Simulation summary

Task: estimate the LDA result for YTeBr (space group No. 59) (+1% (001) biaxial strain).
Answer: lowest optical phonon at the zone centre (negative if imaginary) 50.21 cm⁻¹

Q: What does PBEsol give for SrCuSn$_2$Si (space group No. 107)?
A: The volume is 22.4 Å³ per atom.

Task: estimate the BEEF-vdW result for CaLaPrZn (space group No. 139).
Answer: net magnetic moment 0.78 μB per atom

Task: estimate the MS-PBEl result for A15 Nb$_3$Si (space group No. 223) (+0.5% strain applied along the [110] axis).
Answer: density of states within about 0.2 eV of the Fermi level 1.302 states/eV per atom, energy relative to the unstrained cell 0.218 meV/atom and uniaxial stress, positive in tension 1.000 GPa

Task: estimate the PBEsol result for Li3SbS3Te (space group R3m).
Answer: volume 29.6 Å³ per atom

Q: What does HSE06+D3 give for tetragonal CHN (4.5 GPa)?
A: The lattice constant a is 3.825 Å, the lattice constant c is 4.132 Å, the density is 1.484 g/cm³, the mean distance to the nearest neighbour is 1.104 Å, the shortest distance from C to its first shell of neighbours is 1.082 Å and the longest distance from C to its first shell of neighbours is 1.148 Å.
When CHN (phase I (tetragonal, high-temperature), I4mm) at ambient pressure is measured, a = 4.63, c = 4.34 Å (diffraction).

Q: What does rVV10 give for CoNi$_3$F$_4$Br$_4$ (space group No. 8) (remark: not the ground state; doubtful)?
A: The mean electron effective mass is 3.23 electron masses.

Q: What does r²SCAN give for TiCoSi (space group No. 189) (-1.2% strain applied along the [11$\bar{2}$0] axis) (remark: without LO-TO splitting)?
A: The highest zone-center phonon frequency is 458 cm⁻¹.